CoZn3 (I4/mmm), fixed CoPt3 cell
functional: r2SCAN
mean distance to the nearest neighbour: 2.731 Å
mean distance from the Zn site to its 12 nearest neighbours: 2.734 Å

AlB2N3 (I-4m2)
functional: optPBE-vdW
volume: 7.4 Å³/atom